Computed values

Zr5AlSb3 in P63/mcm, No. 193, (10-10)-oriented surface | the study of adsorption in BEEF-vdW (on RPBE's structures) | BEEF-vdW ensemble uncertainty in the H adsorption energy 0.08 eV